Calculated properties

We ran the study of a defect (r2SCAN, against HSE06's band edges, with one trapped carrier's self-interaction removed) on $\mathrm{P_{Se}}$ in tetragonal ZnBeSe$_{2}$ (zinc beryllium selenide) [I-42d] and found that its defect formation energy at mid-gap under the most favorable growth conditions is 0.11 eV.
We ran the study of a defect (r2SCAN+rVV10, against HSE06's band edges) on $\mathrm{H_{i}}$ in orthorhombic ordered GeSe$_{0.5}$S$_{0.5}$ [Pmn2$_{1}$] and found that its defect formation energy at mid-gap under the most favorable growth conditions is 1.39 eV.